Computed values

With r2SCAN+U ΔSCF, scaled to measurement, we obtain for apatite-type strontium chlorophosphate a first 4f–5d transition energy of divalent europium in absorption of 2.95 eV and a photon energy of the Eu²⁺ 5d–4f luminescence of 2.67 eV.